Crystal  Symmetry  Case  Theory  Result
LaAuZnGa2  I-4m2  on the lattice of LaCuZnGa2  DFT-r2SCAN  lowest ω_opt(Γ) (< 0 if imaginary) 42.76 1/cm
Fr2MnI2Cl4  I4/mmm, tetragonal  -  PBEsol+SOC  maximum atom-resolved spin moment 3.058 μB; largest orbital moment magnitude on any atom 0.011 μB
In4AlP4Sb  Imm2, orthorhombic  -  DFT-r2SCAN  lowest ω_opt(Γ) (< 0 if imaginary) 39.21 1/cm
Hf2TiSi6  C222  -  rSCAN  formation energy per atom -0.5 eV atom⁻¹